Calculated properties

[HSE] Cs2N8 (Imm2, no. 44): computed smallest direct band-gap energy Eg,dir = 4.63 eV, ρ = 3.07 g/cm3, energy relative to competing phases = 60 meV per atom